compound & symmetry & theory & highest Γ-point phonon frequency without LO–TO splitting [cm⁻¹] & frequency of the lowest-lying optical mode [cm⁻¹] & rms vibrational wavenumber [cm⁻¹] \\
\hline
FeN & F$\bar{4}$3m, no. 216 & DFT-r2SCAN & 527 & 527 & 372 \\